crystal, symmetry, case, functional, remark, result
clean Cu(111), -, "reaction [C5H9O2]* + HfCl4 → Cl* + [C5H9O2]HfCl3* at a full inhibitor layer of pivalic acid (bound by tBuCOOH → C5H9O2* + ½ H2; 3.4 per nm²), lateral cell area 1.48 nm², under 10 Pa of gas", transition-state theory on r2SCAN+rVV10, "not checked against measurements; a chelated product may be lower; a product has no bond to the surface, and might desorb; from a constrained structure, not a true saddle; the product can fall back, so it assumes a further step that takes 1 s; the top may be a constrained point on the way into the layer; with estimated vibrations", "log10(net TOF / s⁻¹) at 150 °C, without competing reactions -3.4; log10(net TOF / s⁻¹) at 250 °C, without competing reactions -5.1; log10(net TOF / s⁻¹) at 350 °C, without competing reactions -6.2"
the reaction RuHCl3* + H* → RuCl3* + H2* on Ru(0001), -, -, optB88-vdW//rev-vdW-DF2, this method puts whole depositions too far uphill, "reaction energy relative to isolated adsorbed species, without coadsorbate interactions 0.87 eV"
gaseous Cr(OH)2⁻, -, "sextet, anion of: dihydroxochromium", ωB97X-D3(BJ), -, r(Cr-O) (center to ligand) 1.962 Å; θ_O-Cr-O 164 deg
MgO, Fm-3m, "Sc on Mg's site, with the pure elements as reservoirs", r2SCAN with HSE06 band edges, not checked against measurements, "defect formation enthalpy with the Fermi energy at midgap -1.67 eV; energetically most favorable charge state, Fermi level halfway between VBM and CBM 1 e"
InGaZnO4 in the amorphous state, -, "In atom (bonded to 4 O; to 5 O without the defect; 3.09 Å from the defect) at an O vacancy holding one H (charge -1; as H on metal; the missing O was bonded to 1 In, 1 Ga and 2 Zn; nearest metals Ga at 1.7 Å, Zn at 2.0 Å, Zn at 2.4 Å, In at 3.1 Å and Ga at 3.2 Å)", DFT-r2SCAN, "such values missed their lab check, which had only other elements; a learned potential made the glass; it may ionize in a larger cell; metals trap two of the electrons, and in HSE06 such forms are almost never as stable as charge +1", ¹¹⁵In nuclear quadrupole coupling constant (C_Q) -199 MHz; η (EFG) 0.83
Rh(C2H4)2(acac) adsorbed on Rh(111) precovered with 15.9 Si per nm², -, "1.57 nm² cell, acac: acetylacetonate", RPBE//rev-vdW-DF2, the same calculation in rev-vdW-DF2 missed its lab check on clean surfaces; it may split as it lands; it binds differently on the clean surface, change in adsorption energy relative to the clean surface (positive = weaker binding) 0.03 eV
a-In–Ga–Zn–O with cation ratio In:Ga:Zn = 1:3:2, -, "O atom (bonded to 2 Ga and 1 Zn; 3.53 Å from the defect) at an O vacancy (charge +2; the missing O was bonded to 2 Ga and 1 Zn; nearest metals Ga at 2.3 Å, Zn at 2.7 Å, Ga at 3.2 Å, Ga at 3.4 Å and Zn at 3.5 Å)", DFT-r2SCAN, "not checked against measurements; a learned potential made the glass; without the cell's charged background, about 0.2 eV higher per unit of positive charge; with the core hole its sign may differ", initial-state ΔBE(O 1s) vs. the O mean in the defect-free film 0.03 eV; initial-state chemical shift of the O 1s XPS binding energy from the same atom's defect-free value 0.40 eV
Si, Fd-3m, "interstitial C at the Frank partial of interstitial type, Burgers vector 1/3⟨111⟩, line along ⟨110⟩, fault plane (111), core structure: 5/7 ring, with every atom fourfold, one defect per 15.4 Å of line", DFT-r2SCAN, -, "nearest-neighbor distance of C at the dislocation core, charge state 0 1.87 Å; q_Löwdin(C) at the dislocation core, defect charge q = 0 -0.91 e; separation between the most favourable binding site and the centre of the dislocation core in charge state 0 1.6 Å; excess Voronoi volume of its most stable site in the clean dislocation core, for charge state 0 -4.4 %"
gas-phase dissociative electron attachment e⁻ + Ni(MeCp)(OH) → Ni(MeCp)⁻ + OH, -, -, ωB97M-V//ωB97X-D3(BJ), not checked against measurements; a ground state's spin is unsure, minimum energy thermochemically required for the reaction at 0 K 3.41 eV
wurtzite ZnO, P63mc, "Zr on Zn's site, in its lowest form at each charge", DFT-HSE06, not checked against measurements, "trace of the relaxation volume tensor for q = +2, E_F at the VBM 12.5 Å^3; charge-state +2 relaxation volume, Fermi level pinned to the conduction band edge 17.7 Å^3; biaxial strain coefficient of the formation energy ((001) plane, tensile strain positive) in charge state +2, Fermi energy at the valence-band maximum -190 meV/%; linear coefficient of E_f(ε) for uniaxial stress in the [100] direction, ε > 0 in tension, charge state +2, ε_F at the VBM -54 meV/%"
AlB2-type VB2, P6/mmm, r2SCAN structure, DFT-PBEsol, -, "resistivity–mean free path product for transport along a, constant-λ approximation 7.66 ×10⁻¹⁶ Ω m²; (ρ₀λ)_c, constant mean free path 6.25 ×10⁻¹⁶ Ω m²; constant-mean-free-path ρλ (harmonic mean over the three principal axes) 7.12 ×10⁻¹⁶ Ω m²"
clean Pt(111), -, "reaction Ru(tmm)(CO)3 → Ru(tmm)(CO)2* + CO* (Ru(tmm)(CO)3 = tricarbonyl(trimethylenemethane)ruthenium) at a full inhibitor layer of acetylacetone (enol) (bound by Hacac → C5H7O2* + ½ H2; 2.4 per nm²), less one molecule per cell,, supercell area of 1.67 nm²", optB88-vdW//r2SCAN+rVV10, not checked against measurements, "E_TS − E(separated reactants) -1.85 eV; energy barrier with respect to the adsorbed state 0.23 eV; inhibitor-induced shift in transition-state energy (inhibited minus uninhibited surface, each at its best site) 1.18 eV; adsorbed-product state energy with respect to the isolated reactants -1.82 eV"